Calculations on ZrCu (space group #129) with DFT (r2SCAN) yield a bulk modulus K of 122 GPa. In experiments on ZrCu (amorphous), the bulk modulus is 101.2 GPa.